Ag3 Pt1 (space group No. 221)
functional: MACE-MPA-0 (machine-learned potential)
minimum optical phonon frequency ω$_{min}$ at the Γ point (imaginary modes negative): 98.49 cm⁻¹

Ag1 K1 Mg1 Te2 (space group No. 119)
functional: PET-OMAD-S+D3(BJ) (machine-learned potential)
elastic constant C$_{44}$: 7.21 GPa
ν (Hill average): 0.325
longitudinal wave velocity of the polycrystalline aggregate: 3.028 km s⁻¹
polycrystalline transverse sound velocity: 1.540 km s⁻¹
Debye temperature derived from elastic moduli: 170.3 K

Al2 La1 Mg1 (space group No. 123)
functional: HSE06 hybrid DFT
DOS within ~0.2 eV of E$_{F}$: 0.301 states/eV per atom
G$_{H}$: 45.98 GPa
Young's modulus E in the Hill approximation: 108.4 GPa
elastic constant C$_{11}$: 107.2 GPa
elastic constant C$_{12}$: 18.73 GPa
elastic constant C$_{13}$: 35.38 GPa

chalcopyrite magnesium germanium diphosphide, (100)-plane biaxial strain: +2%
functional: SevenNet-0 (machine-learned potential)
remark: without LO-TO splitting
ω$_{max}$(Γ): 326 cm⁻¹